Calculated properties

La<sub>2</sub>YLuPSbBi<sub>2</sub> [No. 6] by DFT (r2SCAN) -> average bond length from Y to its 6 closest atoms 3.176 Å, average bond length from Lu to its 6 closest atoms 3.118 Å
La<sub>2</sub>YTl<sub>3</sub>S<sub>3</sub>TeSe<sub>2</sub> [No. 1] by DFT (r2SCAN) -> average bond length from Y to its 6 closest atoms 2.875 Å
yttrium orthoniobate [No. 13] by DFT (r2SCAN) -> average bond length from Y to its 6 closest atoms 2.333 Å
Y<sub>3</sub>Tl<sub>3</sub>S<sub>3</sub>TeSe<sub>2</sub> [No. 8] by DFT (r2SCAN) -> average bond length from Y to its 6 closest atoms 2.855 Å
LaY2Cu3O6 [C2/m] by hybrid DFT (HSE06) -> average bond length from Y to its 6 closest atoms 2.289 Å, average bond length from La to its 6 closest atoms 2.424 Å
YGaSi<sub>2</sub>O<sub>7</sub> [No. 5] by DFT (r2SCAN) -> average bond length from Y to its 6 closest atoms 2.287 Å, average bond length from Ga to its 6 closest atoms 2.009 Å